Na2CuRhF8 (P-1, #2)
functional: r2SCAN shifted to the HSE06 gap
n∞: 1.59
high-frequency relative permittivity: 2.52
refractive index n (λ = 589 nm): 1.63
birefringence in the long-wavelength limit: 0.127
birefringence at a wavelength of 589 nm: 0.146
direct absorption onset at α = 1 μm⁻¹: 2.49 eV

Rb2TeI4Br2 (C2/m)
functional: r2SCAN+rVV10 shifted to the HSE06 gap
n∞: 2.42
high-frequency relative permittivity: 5.86
refractive index n (λ = 589 nm): 2.91
birefringence in the long-wavelength limit: 0.284
birefringence at a wavelength of 589 nm: 0.698
direct absorption onset at α = 1 μm⁻¹: 2.36 eV

Ba4Hf3TiO12 (Amm2)
functional: r2SCAN shifted to the HSE06 gap
n∞: 2.04
high-frequency relative permittivity: 4.16
refractive index n (λ = 589 nm): 2.08
birefringence in the long-wavelength limit: 0.021
birefringence at a wavelength of 589 nm: 0.024
Abbe coefficient: 37

Sr3Cu2O4Br2 (I4/mmm, #139)
functional: r2SCAN+rVV10 shifted to the HSE06 gap
n∞: 2.14
high-frequency relative permittivity: 4.56
refractive index n (λ = 589 nm): 2.29
birefringence in the long-wavelength limit: 0.371
birefringence at a wavelength of 589 nm: 0.538
direct absorption onset at α = 1 μm⁻¹: 3.34 eV

hafnium(IV) sulfide (HfS2) (P63/mmc, #194)
functional: r2SCAN+rVV10 shifted to the HSE06 gap
n∞: 2.63
high-frequency relative permittivity: 6.93
refractive index n (λ = 589 nm): 2.93
birefringence in the long-wavelength limit: 0.347
birefringence at a wavelength of 589 nm: 0.451
direct absorption onset at α = 1 μm⁻¹: 2.61 eV
measured: HfS2 (CdI2 type, P-3m1): electronic permittivity = 6.2 (in the basal plane, 298 K, infrared reflectance); HfS2 (P-3m1): refractive index = 2.49

Y2BiH3 (C2/m, #12)
functional: r2SCAN shifted to the HSE06 gap
n∞: 3.93
high-frequency relative permittivity: 15.4
refractive index n (λ = 589 nm): 3.71
birefringence in the long-wavelength limit: 0.402
birefringence at a wavelength of 589 nm: 1.309
direct absorption onset at α = 1 μm⁻¹: 0.65 eV

NaLi2GdBi2 (P-3m1, #164)
functional: r2SCAN shifted to the HSE06 gap
n∞: 3.83
high-frequency relative permittivity: 14.6
refractive index n (λ = 589 nm): 3.68
birefringence in the long-wavelength limit: 0.073
birefringence at a wavelength of 589 nm: 0.133
direct absorption onset at α = 1 μm⁻¹: 0.86 eV

Cu2AsO5 (Cmcm, #63)
functional: r2SCAN shifted to the HSE06 gap
n∞: 3.09
high-frequency relative permittivity: 9.57
refractive index n (λ = 589 nm): 2.94
birefringence in the long-wavelength limit: 0.704
birefringence at a wavelength of 589 nm: 0.236
direct absorption onset at α = 1 μm⁻¹: 1.12 eV

BaBiNbO6 (P-31c, #163)
functional: r2SCAN shifted to the HSE06 gap
n∞: 2.06
high-frequency relative permittivity: 4.26
refractive index n (λ = 589 nm): 2.16
birefringence in the long-wavelength limit: 0.183
birefringence at a wavelength of 589 nm: 0.233
Abbe coefficient: 14

bismuthyl nitrate (BiO(NO3)) (Pcca, #54)
functional: r2SCAN+rVV10 shifted to the HSE06 gap
n∞: 2.12
high-frequency relative permittivity: 4.49
refractive index n (λ = 589 nm): 2.19
birefringence in the long-wavelength limit: 0.117
birefringence at a wavelength of 589 nm: 0.131
Abbe coefficient: 22

Cs3SbO4 (Pnma)
functional: r2SCAN+rVV10 shifted to the HSE06 gap
n∞: 1.72
high-frequency relative permittivity: 2.94
refractive index n (λ = 589 nm): 1.74
birefringence in the long-wavelength limit: 0.012
birefringence at a wavelength of 589 nm: 0.013
Abbe coefficient: 37

NaSrB5O9 (P21/c, #14)
functional: r2SCAN shifted to the HSE06 gap
n∞: 1.58
high-frequency relative permittivity: 2.48
refractive index n (λ = 589 nm): 1.59
birefringence in the long-wavelength limit: 0.045
birefringence at a wavelength of 589 nm: 0.046
Abbe coefficient: 81

SrPdNpO6 (P-31c, #163)
functional: r2SCAN shifted to the HSE06 gap
n∞: 2.23
high-frequency relative permittivity: 4.96
refractive index n (λ = 589 nm): 2.34
birefringence in the long-wavelength limit: 0.246
birefringence at a wavelength of 589 nm: 0.298
Abbe coefficient: 14

Cs2KTaPo4 (I-42m, #121)
functional: r2SCAN shifted to the HSE06 gap with spin–orbit coupling
n∞: 2.47
high-frequency relative permittivity: 6.12
refractive index n (λ = 589 nm): 2.89
birefringence in the long-wavelength limit: 0.030
birefringence at a wavelength of 589 nm: 0.081
direct absorption onset at α = 1 μm⁻¹: 1.37 eV

C8H10N2O2 (P21, #4)
functional: r2SCAN+rVV10 shifted to the HSE06 gap
n∞: 1.72
high-frequency relative permittivity: 2.97
refractive index n (λ = 589 nm): 1.76
birefringence in the long-wavelength limit: 0.212
birefringence at a wavelength of 589 nm: 0.237
Abbe coefficient: 27

Pu(BF4)3 (P63/m, #176)
functional: r2SCAN shifted to the HSE06 gap
n∞: 1.39
high-frequency relative permittivity: 1.93
refractive index n (λ = 589 nm): 1.39
birefringence in the long-wavelength limit: 0.004
birefringence at a wavelength of 589 nm: 0.004
Abbe coefficient: 110